Simulation summary

- CrTiCoSi (F$\bar{4}$3m): SevenNet-0 (machine-learned potential) (remark: without LO-TO splitting) highest Γ-point phonon frequency 286 cm^-1